Calculated properties

formula; case; functional; remark; result
a Ga dangling bond (backed by three N) with added O near the interface of SiO2 on the polar faces of Al0.25Ga0.75N; 0.6 Å into the Al0.25Ga0.75N from interface 1, the metal face, (0001), of Al0.25Ga0.75N against SiO2; TASK; "one site in one model; a lower structure may be missing; the passivant also bonds to other atoms; the passivant doesn't stay bonded at the defect; the defect moves or rebonds away from this site; the same calculation in HSE06 missed its lab check"; (+1/-1) charge transition level above the VBM of Al0.25Ga0.75N 0.48 eV
a-InGaZnO (In:Ga:Zn = 5:1:6); "O atom (of a hydroxyl; neighbours Zn at 2.01 Å (which has 4 O), Zn at 2.08 Å (4 O), Zn at 2.14 Å (5 O); H at 0.974 Å; 0.97 Å from the defect) at interstitial H (charge +1; as a hydroxyl; nearest metals Zn at 2.5 Å, Zn at 2.5 Å, Zn at 2.5 Å, Zn at 2.6 Å and Zn at 2.8 Å)"; LAK ΔSCF on r2SCAN geometries; "a learned potential made the glass; includes a lasting rearrangement of the glass; without the cell's charged background, about 0.2 eV higher per unit of positive charge"; ΔBE(O 1s) relative to the O mean in the defect-free film 2.03 eV
Sc-doped antipolar o-ZrO2 (Pbca), Sc on 6.25% of cation sites, 1.56% compensating and 3.12% uncompensated V_O as fractions of O sites; 0 GPa, Zr30Sc2O61 quasirandom supercell, single configuration; r2SCAN+rVV10; -; "Sc effective coordination number 5.9; average first-shell bond length of Sc 2.130 Å; Zr effective coordination number 6.5; average first-shell bond length of Zr 2.143 Å; O effective coordination number 3.4; average first-shell bond length of O 2.142 Å"
ReF6 + SiH2Cl2 → ReHF5 + SiHCl2F (gas-phase ligand exchange); -; transition-state theory with Eckart tunneling on ωB97M-V//ωB97X-D3(BJ); "not checked against measurements; strong spin-orbit coupling is left out"; "log10 of the high-pressure-limit rate constant (cm³ molecule⁻¹ s⁻¹) at 100 °C -26.2; log10 of the high-pressure-limit rate constant (cm³ molecule⁻¹ s⁻¹) at 200 °C -23.8; log10 of the high-pressure-limit rate constant (cm³ molecule⁻¹ s⁻¹) at 300 °C -22.2; log10 of the high-pressure-limit rate constant (cm³ molecule⁻¹ s⁻¹) at 400 °C -21.0"